Computed values

1. CsIn<sub>2</sub>PuBr<sub>6</sub> in #1: r2SCAN+U number of 5f electrons per plutonium atom in filled states 5.2, Pu 5f-band center vs. VBM (occupied states) -0.93 eV, number of 4p electrons per bromine atom in filled states 5.4, Br 4p-band center vs. VBM (occupied states) -2.34 eV
2. PtSnS<sub>3</sub> in #62: r2SCAN+rVV10 number of 5d electrons per platinum atom in filled states 8.2, occupied Pt 5d band center relative to the Fermi level -5.01 eV, number of 5s electrons per tin atom in filled states 1.8, occupied Sn 5s band center relative to the Fermi level -5.90 eV, number of 5p electrons per tin atom in filled states 1.8, number of 3p electrons per sulfur atom in filled states 4.5
3. C15H9Br3N2O2 in P1: r2SCAN+rVV10 number of 2p electrons per carbon atom in filled states 2.6, C 2p-band center vs. VBM (occupied states) -5.20 eV, number of 1s electrons per hydrogen atom in filled states 0.6, H 1s-band center vs. VBM (occupied states) -5.79 eV, number of 2p electrons per oxygen atom in filled states 4.7, O 2p-band center vs. VBM (occupied states) -3.71 eV
4. KNi3AlSi3O10(OH)2 in P1: r2SCAN+U number of 1s electrons per hydrogen atom in filled states 0.3, H 1s-band center vs. VBM (occupied states) -6.88 eV, number of 3p electrons per silicon atom in filled states 0.9, Si 3p-band center vs. VBM (occupied states) -6.03 eV, number of 2p electrons per oxygen atom in filled states 5.2, O 2p-band center vs. VBM (occupied states) -4.05 eV
5. YNi<sub>2</sub>GeSi in #107: r2SCAN meta-GGA number of 4p electrons per germanium atom in filled states 3.1, occupied Ge 4p band center relative to the Fermi level -3.59 eV, number of 3p electrons per silicon atom in filled states 3.1, occupied Si 3p band center relative to the Fermi level -3.71 eV
6. K<sub>2</sub>ReOBr<sub>5</sub> in #107: r2SCAN+rVV10 number of 3p electrons per potassium atom in filled states 6.0, K 3p-band center vs. VBM (occupied states) -13.53 eV, number of 5d electrons per rhenium atom in filled states 4.9, Re 5d-band center vs. VBM (occupied states) -3.94 eV, number of 2p electrons per oxygen atom in filled states 4.4, O 2p-band center vs. VBM (occupied states) -5.66 eV
7. Mn<sub>5</sub>Ru<sub>6</sub>Ga in #65: r2SCAN meta-GGA number of 4p electrons per gallium atom in filled states 2.4, occupied Ga 4p band center relative to the Fermi level -3.63 eV
8. La<sub>2</sub>Au<sub>4</sub>InGe<sub>3</sub> in #115: r2SCAN meta-GGA number of 5s electrons per indium atom in filled states 1.2, occupied In 5s band center relative to the Fermi level -5.85 eV, number of 5p electrons per indium atom in filled states 2.2, occupied In 5p band center relative to the Fermi level -3.56 eV, number of 4s electrons per germanium atom in filled states 1.5, occupied Ge 4s band center relative to the Fermi level -8.82 eV
9. Pr<sub>3</sub>Si<sub>6</sub>N<sub>11</sub> in #100: r2SCAN meta-GGA number of 5d electrons per praseodymium atom in filled states 1.4, Pr 5d-band center vs. VBM (occupied states) -2.69 eV, number of 3p electrons per silicon atom in filled states 1.1, Si 3p-band center vs. VBM (occupied states) -4.98 eV, number of 2p electrons per nitrogen atom in filled states 4.4, N 2p-band center vs. VBM (occupied states) -3.16 eV
10. Pb<sub>3</sub>(SeO<sub>3</sub>)<sub>2</sub>I<sub>2</sub> in #15: r2SCAN meta-GGA number of 5p electrons per iodine atom in filled states 5.4, I 5p-band center vs. VBM (occupied states) -0.98 eV, number of 2p electrons per oxygen atom in filled states 4.9, O 2p-band center vs. VBM (occupied states) -3.05 eV
11. La<sub>3</sub>Zn<sub>2</sub>Al<sub>4</sub> in #12: r2SCAN meta-GGA number of 3p electrons per aluminum atom in filled states 2.4, occupied Al 3p band center relative to the Fermi level -1.85 eV
12. dysprosium orthochromite (DyCrO<sub>3</sub>) in #62: r2SCAN+U number of 5d electrons per dysprosium atom in filled states 1.2, Dy 5d-band center vs. VBM (occupied states) -3.83 eV, number of 3d electrons per chromium atom in filled states 4.1, Cr 3d-band center vs. VBM (occupied states) -2.29 eV, number of 2p electrons per oxygen atom in filled states 5.0, O 2p-band center vs. VBM (occupied states) -3.29 eV
13. Ba<sub>2</sub>In<sub>4</sub>Ga<sub>3</sub>Ge in #115: r2SCAN meta-GGA number of 4s electrons per gallium atom in filled states 1.2, occupied Ga 4s band center relative to the Fermi level -6.33 eV, number of 4p electrons per gallium atom in filled states 2.4, occupied Ga 4p band center relative to the Fermi level -2.84 eV, number of 4s electrons per germanium atom in filled states 1.5, occupied Ge 4s band center relative to the Fermi level -8.14 eV
14. Cu<sub>2</sub>InSe<sub>2</sub>S in #9: r2SCAN meta-GGA number of 3d electrons per copper atom in filled states 9.6, occupied Cu 3d band center relative to the Fermi level -2.17 eV, number of 5s electrons per indium atom in filled states 1.0, occupied In 5s band center relative to the Fermi level -6.42 eV, number of 5p electrons per indium atom in filled states 1.6, number of 4p electrons per selenium atom in filled states 4.7
15. VSbF5 in C2/c: r2SCAN+U number of 2p electrons per fluorine atom in filled states 5.6, F 2p-band center vs. VBM (occupied states) -6.70 eV
16. HfFe<sub>2</sub>Al<sub>10</sub> in #63: r2SCAN meta-GGA number of 5d electrons per hafnium atom in filled states 3.2, occupied Hf 5d band center relative to the Fermi level -2.49 eV, number of 3d electrons per iron atom in filled states 7.2, occupied Fe 3d band center relative to the Fermi level -1.69 eV, number of 3p electrons per aluminum atom in filled states 2.2, occupied Al 3p band center relative to the Fermi level -4.31 eV